Within r2SCAN, orthorhombic NbWO4(1 0 0) surface (space group Cmmm) (3.5 Å slab) (remark: doubtful: it includes the strain energy of another functional's geometry) is found to have a surface energy per unit area of 1.52 J m-2.

tetragonal PdAg3(1 0 0) surface (space group I4/mmm) (8.2 Å slab) was studied in PET-OMAD-S (machine-learned potential), where its surface energy per unit area equals 1.29 J m-2.

The (111) surface of Au (space group Fm-3m) (21.6 Å film) was studied in LDA (remark: doubtful: it includes the strain energy of another functional's geometry), where its surface energy per unit area equals 1.30 J m-2. Experiment gives Au (Fm-3m) a mean surface energy of 1.39 J/m² (polycrystal).

Within rev-vdW-DF2, the (110) surface of ZrPtSi (space group F-43m) (10.7 Å film) (remark: doubtful: it includes the strain energy of another functional's geometry) is found to have a surface energy per unit area of 2.24 J m-2.

monoclinic Ti3Cr2N5(1 0 0) surface (space group C2/m) (8.4 Å slab) was studied in PBEsol, where its surface energy per unit area equals 2.61 J m-2.

Within PET-MAD-S 1.6 (machine-learned potential), hexagonal HfZr(11-20) surface (space group P-6m2) (7.9 Å slab) is found to have a surface energy per unit area of 1.97 J m-2.

Within PET-OMat-S+D3(BJ) (machine-learned potential), a (1 1 0)-oriented surface of thortveitite (scandium disilicate) (10.1 Å slab) is found to have a surface energy per unit area of 1.10 J m-2.

Within PBE, a (0 0 1)-oriented surface of reidite (zirconium silicate) (space group I4_1/a) (10.5 Å slab) (remark: doubtful: it includes the strain energy of another functional's geometry) is found to have a surface energy per unit area of 0.80 J m-2.

The (100) surface of K5Ba2Sb3 (space group I4/mmm) (11.6 Å film) was studied in PET-MAD-S 1.6 (machine-learned potential), where its surface energy per unit area equals 0.33 J m-2.

The (110) surface of MnFePtNi (space group P4mm) (7.6 Å film) was studied in PBEsol, where its surface energy per unit area equals 2.31 J m-2.

hexagonal AlInO3(10-10) surface (space group P6_3/mmc) (5.7 Å slab) was studied in MACE-MPA-0 (machine-learned potential), where its surface energy per unit area equals 0.75 J m-2.

monoclinic GeSi4C(0 1 0) surface (space group Cm) (7.2 Å slab) was studied in rSCAN (remark: doubtful: it includes the strain energy of another functional's geometry), where its surface energy per unit area equals 1.36 J m-2.

Within PBE, orthorhombic Cs2LiCl3(1 1 0) surface (space group Cmcm) (12.6 Å slab) is found to have a surface energy per unit area of 0.16 J m-2.

Within PET-OMat-S (machine-learned potential), the (100) surface of ThSbTe (space group P4/nmm) (10.9 Å film) is found to have a surface energy per unit area of 0.72 J m-2.

trigonal Ga2NAs(11-20) surface (space group P3m1) (5.4 Å slab) was studied in PBE, where its surface energy per unit area equals 0.29 J m-2.

tetragonal TiGeSb(1 0 0) surface (space group P4/nmm) (7.4 Å slab) was studied in PBE (remark: doubtful: it includes the strain energy of another functional's geometry), where its surface energy per unit area equals 1.18 J m-2.

Within PBE+D4, orthorhombic Ga4AlP5(1 0 0) surface (space group Imm2) (3.9 Å slab) (remark: doubtful: it includes the strain energy of another functional's geometry) is found to have a surface energy per unit area of 0.90 J m-2.

Within MACE-MPA-0 (machine-learned potential), rhombohedral NaLaOSe(11-20) surface (space group R3m) (4.0 Å slab) is found to have a surface energy per unit area of 0.45 J m-2.

The (0001) surface of Sc2O3 (space group P-3m1) (16.6 Å film) was studied in PBE (remark: doubtful: it includes the strain energy of another functional's geometry), where its surface energy per unit area equals 0.36 J m-2.

Within MACE-MPA-0 (machine-learned potential), orthorhombic Y4SeSTe4(1 0 0) surface (space group Imm2) (6.7 Å slab) is found to have a surface energy per unit area of 0.59 J m-2.

Within LDA, marcasite-type nickel diantimonide(0 1 0) surface (15.9 Å slab) is found to have a surface energy per unit area of 1.06 J m-2.

Within PET-OMAD-S (machine-learned potential), Heusler TiAlRu2(1 1 0) surface (space group Fm-3m) (4.3 Å slab) is found to have a surface energy per unit area of 2.54 J m-2.

rhombohedral PbCdTe2(10-10) surface (space group R-3m) (3.9 Å slab) was studied in r2SCAN (remark: doubtful: it includes the strain energy of another functional's geometry), where its surface energy per unit area equals 0.36 J m-2.

The (001) surface of η-AuSn4 (space group Ccce) (6.7 Å film) was studied in PBE, where its surface energy per unit area equals 0.42 J m-2.